Calculated properties

Task: estimate the DFT-PBEsol result for Fr2RhF5 (francium rhodium fluoride) [P4/mmm, tetragonal].
Answer: polycrystalline shear wave velocity 1.471 km s⁻¹ and Debye characteristic temperature from elastic data 172.6 K

Task: estimate the r²SCAN+D4 result for CaAgSeCl [R-3m, rhombohedral].
Answer: theoretical minimum vertical band gap 2.053 eV

Q: What does DFT-PBEsol give for CoPdPt2N [P4/mmm] (on the lattice of CoPdNi2N)?
A: The lowest Γ-point phonon frequency excluding acoustic modes (imaginary reported as negative) is -235.9 1/cm.

Q: What does DFT-HSE06 give for CuNiGe3O8 [Cm, monoclinic] (-0.75% biaxial strain in the (100) plane)?
A: The volume is 10.2 A^3/atom.

Q: What does DFT-PBEsol give for the Ta-Pd compound TaPd4 [I4/m, tetragonal]?
A: The mean density of states in a window of roughly ±0.2 eV centred on EF is 0.822 states/eV per atom, the Hill-averaged shear modulus GH is 78.51 GPa, the isotropic Young's modulus in the Voigt–Reuss–Hill (VRH) scheme is 211.1 GPa, the C11 is 310.6 GPa, the C12 is 164.2 GPa and the C13 is 197.3 GPa.

Task: estimate the MACE-MPA-0 (machine-learned potential) result for Mg4ZnSSeTe3 [Cm, monoclinic] (remark: without LO-TO splitting).
Answer: maximum zone-center phonon frequency (no LO-TO splitting) 313 1/cm

Q: What does DFT-HSE06 give for the Mo-Ru compound Mo2Ru [I4/mmm, tetragonal]?
A: The volume is 14.9 A^3/atom.

Task: estimate the DFT-r2SCAN result for BaTeF6 [Fm-3m, cubic] (remark: without LO-TO splitting).
Answer: maximum zone-center phonon frequency (no LO-TO splitting) 552 1/cm